First-principles data

compound	space group	method	remark	ω_max(Γ) [1/cm]
PbSnSTe	P4/mmm	PET-OMat-S (machine-learned potential)	without LO-TO splitting	90
Pb3S2Se	P2/m	PET-OMat-S (machine-learned potential)	without LO-TO splitting	204
SnC7	Cm	PET-OMat-S (machine-learned potential)	without LO-TO splitting	1423
PbMgSeTe	R3m	r2SCAN meta-GGA	without LO-TO splitting	201
cesium lead chloride (CsPbCl3)	R3m	SevenNet-l3i5 (machine-learned potential)	without LO-TO splitting	115
CsTlBr2	P-3m1	DFT (PBE)	without LO-TO splitting	87
SrPbCrNbO6	F-43m	MACE-MPA-0 (machine-learned potential)	without LO-TO splitting	787
L12 AuCu3	Pm-3m	CHGNet 0.3.0 (machine-learned potential)	without LO-TO splitting	179